Simulation summary

crystal & symmetry & case & method & remark & result \\
\hline
ZrSiO4 & I41/amd & interstitial H next to interstitial H, in its lowest form at each charge & DD-r²SCAN & the pair may not be bound; not checked against measurements & charge-state transition level (2+/0) referenced to the VBM 4.52 eV; pressure coefficient of ε(+2/0) − E$_V$ -2 meV/GPa; linear pressure coefficient of E$_{CBM}$ − ε(+2/0) 29 meV/GPa \\
an extra Cu atom in amorphous Hf2Si2O5N2 & - & mean over cells' lowest sites & DD-PBE0 on r²SCAN geometries & not checked against measurements; a learned potential made the glass & charge-state transition level (2+/1+) referenced to the VBM 1.76 eV; charge-state transition level (1+/1-) referenced to the VBM 3.55 eV \\